Formula; Space group; System; Theory; Remark; Formation enthalpy [eV atom⁻¹]
Hf3As2S3; P-62m; -; PBEsol; -; -1.16
Zr₂HfSnTe₈; P2/m; -; PBE; -; -0.65
PbCaW₂S₆; P4/mmm; -; SevenNet-l3i5 (machine-learned potential); -; -0.42
Ni₂AgSn; Fm-3m; -; MACE-MPA-0 (machine-learned potential); -; -0.04
PbHfO₂S; P4/mmm; -; PBE; doubtful: it includes the strain energy of another functional's geometry; -2.05
Ge₃C₅; Cm; -; rev-vdW-DF2; -; 0.96
In₂Ga₂SbBi₃; Pm; -; optB88-vdW; -; 0.04
Au₂PdInSn₄; P2/m; -; PET-OMat-S (machine-learned potential); -; -0.21
CuSnO₂; P4/nmm; -; MACE-MPA-0 (machine-learned potential); doubtful: it includes the strain energy of another functional's geometry; -1.00
Ge2Sn9C; P3m1; -; PBEsol; -; 0.32
ordered SnS₁.₂₅Se₀.₇₅; Pm; Pm order with 50% unlike pairs; LDA; doubtful: it includes the strain energy of another functional's geometry; -0.44
Au5Ga; R32; -; LDA; doubtful: it includes the strain energy of another functional's geometry; -0.08